{"compound": "lone Cu ad-atom on Co(0001)", "method": "RPBE", "shortest distance to an Co atom at the most stable adsorption site [angstrom]": 2.44, "adatom z coordinate at its ground-state site, with the clean surface's topmost atom at z = 0 [angstrom]": 1.95, "Bader charge at the most stable site [e]": 0.00, "abs(μ_spin) on the adatom (Hirshfeld, lowest site) [μ_B]": 0.09, "relative energy of the hcp site with respect to the fcc site [eV]": -0.019}